{"compound": "loss of the cyclo-CCHCHCHCH ligand from Ir(cyclo-CCHCHCHCH)(CH2CHCHCH2)* to the Ir(100) surface, leaving Ir(CH2CHCHCH2)*", "method": "harmonic transition-state theory on rev-vdW-DF2", "remark": "this method missed its lab check on barriers; an adsorbate's ring lies on the surface, and has nearly left its metal", "log10 of the forward rate coefficient in s⁻¹ at 200 °C": 5.3, "log10 of the forward rate coefficient in s⁻¹ at 300 °C": 6.5, "log10 of the forward rate coefficient in s⁻¹ at 400 °C": 7.5}